gaseous SbMe2(NEt2)⁺, doublet, cation of: (diethylamido)dimethylantimony; ωB97X-D3(BJ); r(Sb-C) (center to ligand): 2.123 Å; distance between Sb and N: 2.111 Å; ∠C–Sb–C: 97 degrees; C-Sb-N bond angle: 94 degrees